Computed values

When silver at the indium position in bixbyite diindium trioxide [Ia-3] (24d Wyckoff site with 6 oxygen neighbors, average site–O distance 2.19 Å) is calculated with DD-RSH-CAM, the nearest-neighbour Ag–O distance, charge state -1 is 2.12 Å and the displacement of Ag from the lattice site in charge state -1 is 0.13 Å.
When the reaction AlHCl* → AlCl* + H* on Ir(111) is calculated with harmonic transition-state theory on optB88-vdW//rev-vdW-DF2 (remark: the same calculation in rev-vdW-DF2 missed its lab check on barriers; a bond is so stretched that an adsorbate may be little more than its pieces), the log10 kf(200 °C) in s⁻¹ is 11.7, the log10 kf(300 °C) in s⁻¹ is 12.0 and the log10 kf(400 °C) in s⁻¹ is 12.2.
We ran HISS on near-interfacial O_i defect in an a-Al2O3/a-InGaZn4O7 stack (0.3 Å into the amorphous Al2O3 from interface 2, bonded to 1 Al + 1 O at charge 0, bonded to 2 Al + 1 Ga at charge -2) (remark: one site in one model; shallow levels aren't counted) and found that its equilibrium charge state for EF = E_VBM of a-InGaZn4O7 is 0.00 e and its stable charge state at the CBM of amorphous InGaZn4O7 is -2 e.
We ran BEEF-vdW on rescaled rev-vdW-DF2 geometries on an interstitial O atom beneath the IrSi(011) surface with Si termination (axes b < a < c, the most weakly bound atom of an adsorbed layer of 5.1 O atoms/nm² (4 per cell), with the others left on the surface, most stable site up to 2.15 Å deep) (remark: the same calculation in rev-vdW-DF2 missed its lab check on pure metals; the layer reconstructs the surface, and other reconstructions may be lower; a whole plane shifted sideways, so it may depend on the slab's size; metastable, as a structure with another adatom moved lies lower; reference state: metastable, as a structure with a displaced host atom lies lower) and found that its relative energy vs. surface O is 1.10 eV.
When B20 PtAl [P213] is calculated with PBEsol + Boltzmann transport (remark: the same calculation in r2SCAN missed its lab check), the electron mean free path λ at 295 K, from the ρλ product and the phonon-limited resistivity is 15.6 nm and the current-weighted mean electron scattering length λ_mfp at 295 K is 18.2 nm.
We ran rev-vdW-DF2 on PH* on Pt(111) and found that its shortest P-Pt distance (adsorbate P, surface Pt) is 2.22 Å and its d(P–H) in the adsorbate is 1.43 Å.
When a freestanding HfO2 membrane with (011) faces and 12 cation layers, derived from the polar oIII polymorph (Pca2_1) (c as polar axis, positive polar surface functionalized with OH⁻ and negative one with H⁺, areal density 1 per 37 Å² each) is calculated with r2SCAN+rVV10 (remark: not checked against measurements), the mean Bader charge of the cations in cation layer 1 from the face the polarization points toward is 2.61 e, the mean Bader charge of the cations in cation layer 2 from the face the polarization points toward is 2.64 e, the mean Bader charge of the cations in cation layer 3 from the face the polarization points toward is 2.66 e, the mean Bader charge of the cations in cation layer 4 from the face the polarization points toward is 2.66 e, the mean Bader charge of the cations in cation layer 5 from the face the polarization points toward is 2.66 e and the mean Bader charge of the cations in cation layer 6 from the face the polarization points toward is 2.66 e.
When the reaction Mo(C6H6)2 → C12H11Mo* + H* (by C-H scission, on the surface's metal atoms) at a full inhibitor layer of bis(dimethylamino)dimethylsilane (bound by SiMe2(NMe2)2 → SiC4H12N* + C2H6N*; 1.1 per nm²) on pristine TiN(100) (1.78 nm² supercell) is calculated with r2SCAN+rVV10 (remark: not checked against measurements; a structure isn't fully relaxed; from a constrained structure, not a true saddle), the ETS − E(separated reactants) is 1.25 eV and the ΔETS, inhibited minus uninhibited surface, each at its best site is 0.92 eV.
When Be-substituted polar orthorhombic HfO2 with Be on 9.38% of cation sites and 4.69% of the O sites vacant to compensate it (zero stress, single Hf29Be3O61 SQS, homogeneous polarization switching via the tetragonal phase) is calculated with r2SCAN+rVV10 (remark: not checked against measurements; the polar phase is strongly distorted; a more distorted form of the stress-free polar phase is lower; the tetragonal structure is distorted; the reversed state isn't stable), the barrier to reach the tetragonal phase is 12.1 meV per formula unit.
We ran CCSD(T)//ωB97X-D3(BJ) on gaseous GeCl3Br (name: bromotrichlorogermane) (remark: not checked against measurements) and found that its adiabatic ionisation potential (AIP) is 10.93 eV, its vertical first electron affinity is 0.76 eV, its EA (adiabatic) is 1.92 eV and its VDE (anion) is 3.42 eV.
We ran PBE0-D3(BJ)/SMD//B3LYP-D4 with no outer waters on the aqueous conversion of [Fe(C2H3O2)(OH)(H2O)4]⁺ (octahedral, sextet, ligand bound by 1 carboxyl O) to [Fe(C2H3O2)(OH)(H2O)3]⁺ (octahedral, sextet, ligand bound by 2 carboxyl O) (balanced by liquid water; ligand, in any protonation state: acetate) (remark: not checked against measurements) and found that its standard Gibbs energy difference (products − reactants) at 25 °C is 0.2 kJ mol⁻¹.
We ran r2SCAN+rVV10//rev-vdW-DF2 on Al(acac) adsorbed on Cu(111) (acac: acetylacetonate) (remark: the same calculation in rev-vdW-DF2 missed its lab check) and found that its formation energy relative to Al(s), CH4(g), H2O(g) and H2(g) is 3.42 eV.
When the etch step (*O)Si(CH3)3 + HF(g) + HF(g) → *OH + HF(g) + SiF(CH3)3(g) (HF breaking the last Si-O back bond, with a second HF as the proton's relay) on trimethylsilyl-passivated SiO2 (101) surface (α-cristobalite model) with 2.4 ≡Si-O-SiMe3 and 2.4 OH per nm² (1.63 nm² surface cell) is calculated with transition-state theory on ωB97M-V//r2SCAN+rVV10 with a CCSD(T) cluster correction (remark: r2SCAN+rVV10 missed its lab check on barriers; a higher saddle may lie on the way), the log10 k (k in s⁻¹) at 25 °C, starting from the adsorbed state is -15.1, the log10 k (k in s⁻¹) at 250 °C, starting from the adsorbed state is -3.4 and the log10 k (k in s⁻¹) at 600 °C, starting from the adsorbed state is 2.8.
We ran transition-state theory on ωB97M-V//r2SCAN+rVV10 on MoCl5 adsorbed on hydroxylated m-ZrO2(-111) with 4.5 × 10¹⁴ bridging OH/cm² (1.33 nm² supercell) (remark: not checked against measurements; includes a rearrangement of the surface) and found that its Arrhenius desorption activation energy of the intact molecule at 250 °C is 3.52 eV, its lg(k_des/s⁻¹), molecular desorption, T = 150 °C is -24.1, its lg(k_des/s⁻¹), molecular desorption, T = 250 °C is -16.1, its lg(k_des/s⁻¹), molecular desorption, T = 350 °C is -10.6 and its lg(k_des/s⁻¹), molecular desorption, T = 450 °C is -6.7.
We ran PBEsol on the band of the twist of SiH2 bonded to two Si (one mode per cell) at the reacting site before the step Cl* + H* → HCl(g) (with one atom from each of two neighbouring top atoms that aren't dimerised (SiH-Cl and SiH-H); each site atom also has an outer H) on otherwise H-terminated Si(001)-2×1 (cell area 2.4 nm²) (remark: not checked against measurements; rough, from few k-points) and found that its IR band intensity per simulation cell (sum over both field directions parallel to the surface) is 5.7 km/mol.
We ran ωB97M-V//ωB97X-D3(BJ) on the gas-phase dissociation PF2⁺ → PF + F⁺ (remark: not checked against measurements) and found that its reaction energy for dissociation at 0 K is 13.91 eV.
We ran ωB97M-V without VV10//ωB97X-D3(BJ) on gaseous AlMe2(dmp) (name: (3-dimethylaminopropyl)dimethylaluminium) and found that its dipole moment is 4.19 D.
We ran ωB97M-V without VV10//ωB97X-D3(BJ) on gaseous TiCp(OMe)3 (name: (cyclopentadienyl)trimethoxotitanium) (remark: not checked against measurements) and found that its mean static electronic polarisability is 21.0 Å³.
We ran RPBE + harmonic transition-state theory on rescaled rev-vdW-DF2 geometries and vibrations on migration of the B atom deeper into Ru at its (0001) surface (1.7 B atoms/nm², from the lowest-energy site within 2.15 Å below the surface to the lowest-energy site at a depth of 2.15–4.3 Å) (remark: not checked against measurements) and found that its log₁₀(k/s⁻¹) at 200 °C is -13.8, its log₁₀(k/s⁻¹) at 300 °C is -9.1 and its log₁₀(k/s⁻¹) at 400 °C is -5.9.
We ran B3LYP-D4/C-PCM with no outer waters on [MoO2(H2PO4)(OH)(H2O)2] in water (distorted octahedral, singlet, ligand bound by 1 phosphoryl O, protonated at phosphoryl O ×2; ligand, in any protonation state: phosphate) and found that its bond length from Mo to the ligand's phosphoryl O is 2.023 Å, its bond length R(Mo–O_oxo) is 1.699 Å, its Mo–O distance to the hydroxido ligand is 1.902 Å, its r_min(Mo–O_water) is 2.346 Å and its longest Mo–OH2 bond length is 2.358 Å.
When the gas-phase dissociative ionization e⁻ + AlMe2(nBu) → AlMe2⁺ + nBu + 2 e⁻ is calculated with PBE0-D3(BJ)//ωB97X-D3(BJ) (remark: not checked against measurements), the thermochemical threshold Eth(0 K) is 9.39 eV.
We ran r2SCAN on an O atom (bonded to 1 In and 3 Zn; 3.04 Å from the defect) at an O vacancy (charge 0; the missing O was bonded to 1 In, 2 Ga and 1 Zn; nearest metals In at 1.2 Å, Ga at 1.7 Å, Ga at 2.3 Å, Zn at 2.6 Å and In at 3.6 Å) in InGaZnO4 quenched into the amorphous state at 270 K ps⁻¹ (remark: not checked against measurements; a learned potential made the glass; with the core hole its sign may differ) and found that its initial-state contribution to the O 1s binding energy shift from the average over O atoms in the defect-free film is -0.16 eV and its ΔEB(O 1s, initial state) with respect to the same site in the defect-free cell is 0.19 eV.
When tetrakis(dimethylamido)molybdenum adsorbed on a full inhibitor layer of acetylacetone (enol) (bound by Hacac → C5H7O2* + ½ H2; 3.3 per nm²), less one molecule per cell, on bare Mo(110) (1.54 nm² cell) is calculated with rev-vdW-DF2//r2SCAN+rVV10 (remark: not checked against measurements), the molecular ΔE_ads (negative for binding) is -0.83 eV.
We ran RPBE on rescaled r2SCAN geometries on interstitial C in Ni2Si [Pnma] (most stable site, C next to 2 Si and 4 Ni, C taken from CH4 with release of H2) (remark: not checked against measurements) and found that its solution energy E_sol excluding zero-point energy is 4.06 eV and its ZPE-corrected solution energy (ZPE from r2SCAN) is 3.53 eV.
We ran r2SCAN+rVV10 on Si2H6(ads) on surface-fluorinated wurtzite-structure ZnO(10-10) with 11.9 F per 100 Å² (molecularly adsorbed at 0.75 per nm²) (remark: the surface is metastable, as it has a lower form; at best metastable, as a reacted form is lower in r2SCAN+rVV10; some Bader basins are ill defined) and found that its total Bader charge summed over the adsorbate atoms, net of nuclear charge is 0.09 e.
When the decomposition of chemisorbed or physisorbed AlCl3F to surface-bound AlCl2F and Cl on Al/Ir-terminated IrAl(110) is calculated with rev-vdW-DF2, the transition-state Al–Cl bond length for the bond being broken is 2.47 Å, the magnitude of the imaginary frequency at the transition state in the rigid-slab approximation is 53 cm⁻¹, the net atomic Bader charges summed over the adsorbate in the transition state is -0.57 e and the zero-point energy contribution to the forward activation barrier is -0.03 eV.
When the gas-phase reaction ZrI(NMe2)3 → Zr(NMe2)3 + I is calculated with a collision-limit estimate on ωB97M-V//PBE0-D3(BJ) (remark: not checked against measurements), the log10 of an upper bound on the high-pressure rate constant in s⁻¹ at 200 °C is -25.2, the log10 of an upper bound on the high-pressure rate constant in s⁻¹ at 300 °C is -17.8 and the log10 of an upper bound on the high-pressure rate constant in s⁻¹ at 400 °C is -12.7.
When crystalline Re(C5H5)(CO)3 (molecular solid, P21/c, 4 f.u. per primitive cell, assumed isostructural with the manganese analogue) is calculated with PBE0-D4//rev-vdW-DF2 (remark: the same calculation in rev-vdW-DF2 missed its lab check on differences between like compounds; melting and decomposition are ignored; this method overstates metal-organics' vapor pressures, on average over tenfold; a very soft mode may overstate the entropy and pressure), the base-10 logarithm of the vapor pressure in Pa at 25 °C is 0.9, the base-10 logarithm of the vapor pressure in Pa at 75 °C is 3.0, the base-10 logarithm of the vapor pressure in Pa at 125 °C is 4.5 and the T_sub(P_vap = 1 Torr) is 326 K.
We ran r2SCAN on ZrAl(001), CrB structure type, smooth bare surface (primitive 2D unit cell of the surface) and found that its surface interlayer relaxation Δd12/d0 (negative for contraction) is -2.0 %.
We ran HSE06 on carbon at the oxygen position in monoclinic gallium sesquioxide (O site with Ga coordination number 3 and average bond distance 1.87 Å, supercell moment 1 μB for charge +5, 0 μB for charge +4) (remark: it has rearranged away from the named sites; the same atoms are lower as another defect; an unsure charge correction; one vibration describes it poorly; the host also self-traps holes; such barriers missed their lab check, and real ones can be far lower) and found that its classical thermal barrier for hole capture from the 1D configuration-coordinate model, starting charge state +4 is 0.19 eV and its Marcus barrier for hole capture in charge state +4 is 0.22 eV.
When RuCpEt(CO)2 adsorbed on amorphous Si3N4 with 4.3 NH2 and 4.3 NH per nm² (coverage 0.86 per nm², reacted: 1 of its C on 1 N, 1 of its O on 1 Si, inserted into a surface bond, and in the surface 1 Si-N bond opened) is calculated with RPBE-D3//r2SCAN+rVV10 (remark: not checked against measurements; one small patch, and a learned potential made the glass; the surface is metastable, as it has a lower form; other products may be lower), the E_ads for reactive adsorption from the gas phase (negative if exothermic) is -0.65 eV.
When Ag adatom on free-standing phosphorene is calculated with rev-vdW-DF2 (remark: not checked against measurements), the binding energy of the free neutral atom to the sheet (positive if bound) is 1.34 eV.